Computed values

When a neutral V vacancy in NiV2F12 (P-1) (45-atom cell) is calculated with DFT-r2SCAN, the maximum spin magnetic moment on a single atom is 2.060 μB.
When rhombohedral Ta₂NbIn₂Se₆ (tantalum niobium indium selenide) (R32) is calculated with MACE-MPA-0 (machine-learned potential) (remark: without LO-TO splitting), the maximum zone-center phonon frequency (no LO-TO splitting) is 253 cm-1.
When a Zr substitutional on Ta (8-fold site) in monoclinic Ta-Nb-W compound Ta₂NbW₄ (Cm) (1-in-8 replacement) is calculated with DFT-r2SCAN, the substitutional energy is 0.9 eV.
We ran DFT-r2SCAN on a Zn substitutional on Ga in rhombohedral sodium hexafluorogallate (R3̄) (1-in-4 replacement) and found that its cell spin magnetic moment is 1 μB and its maximum spin magnetic moment on a single atom is 0.281 μB.
When a vanadium substitutional on Ni in 2H-barium nickelate (1-in-6 replacement) is calculated with DFT-PBEsol, the cell spin magnetic moment is 1 μB and the maximum spin magnetic moment on a single atom is 0.252 μB.
We ran HSE12s on tetragonal Ni-Cu-Al compound NiCu₂Al (I4̄m2) and found that its DOS within ~0.4 eV of E_F is 0.298 states/eV per atom.
When the (110) surface of Sr2MgZn (P4/mmm) (5.5 Å film) is calculated with DFT-PBEsol, the γ_surf is 0.5 J/m2.
When hexagonal Ti-Zn compound TiZn₃ (0001) (P6₃/mmc) (film thickness 10.7 Å) is calculated with DFT-HSE06, the workfunction is 3.8 eV.
When the (112̄0) surface of trigonal YAgSe₂ (yttrium silver selenide) (P3̄m1) (film thickness 16.1 Å) is calculated with HISS, the computed band gap E_g is 2.7 eV.
When B20 nickel monosilicide is calculated with DFT-PBEsol, the DOS within ~0.4 eV of E_F is 0.351 states/eV per atom.
When an Ag substitutional on Au (7-fold site) in monoclinic Au₄Sn₂Sb (gold tin antimonide) (P2₁/m) (1-in-16 replacement) is calculated with optB88-vdW (remark: doubtful: it includes the strain energy of another functional's geometry), the substitutional energy is 0.3 eV.
We ran DFT-r2SCAN on a Ga substitutional on Mg in tetragonal MgBi₂O₆ (magnesium bismuth oxide) (P4₂/mnm) (1-in-4 replacement) and found that its a-axis length is 4.844 Å, its cell length c is 9.799 Å, its mean dopant-site bond length (CN = 6) is 2.015 Å and its ΔV/V (per-atom volumes) is 0.441 %.
When the (110) surface of ScZrN2 (P4/mmm) (4.5 Å film) is calculated with DFT-r2SCAN, the workfunction is 2.0 eV.
When monoclinic Ta₃W₂Mo₃P₈ (tantalum tungsten molybdenum phosphide) (Pm) is calculated with DFT-PBEsol, the DOS within ~0.4 eV of E_F is 0.392 states/eV per atom.
We ran PET-MAD-S 1.6 (machine-learned potential) on the (010) surface of orthorhombic BaSrMgAs₂ (barium strontium magnesium arsenide) (Cmc2₁) (film thickness 17.3 Å) and found that its γ_surf is 0.7 J/m2.
When a free-standing 2D crystal of monoclinic SnSbTe₃ (P2₁/m) (1 ML) is calculated with rVV10, the DOS within ~0.2 eV of E_F is 0.536 states/eV per atom.